Crystal, Symmetry, Theory, Formation energy [eV/atom]
K3HF2, "Immm, No. 71", DFT-r2SCAN, -2.04
ZrNiPtZn intermetallic, "I-4m2, No. 119", DFT-r2SCAN, -0.67
Ac2Te2S, "Cmc21, No. 36", r2SCAN+rVV10, -2.12
Al2GaCuIr2Ti3, "Amm2, No. 38", DFT-r2SCAN, -0.75
NaYb2TaO6 (sodium ytterbium tantalum oxide), "Pmn21, No. 31", DFT-r2SCAN, -3.15
Li2SrCaCl6 (lithium strontium calcium chloride), "R3, No. 146", r2SCAN+rVV10, -2.53
Rb2PrGdO4, P-3m1, DFT-r2SCAN, -2.79
V6WRu, Amm2, DFT-r2SCAN, -0.20
Ag3Au2Zn2 intermetallic, "Immm, No. 71", DFT-r2SCAN, -0.08
MgMnGe (magnesium manganese germanide), "Pnma, No. 62", DFT-r2SCAN, -0.27
RbInMo2O8 (rubidium indium molybdate), "Pnma, No. 62", DFT-r2SCAN, -2.15
AgCu3Se3 (silver copper selenide), "R-3, No. 148", DFT-r2SCAN, -0.15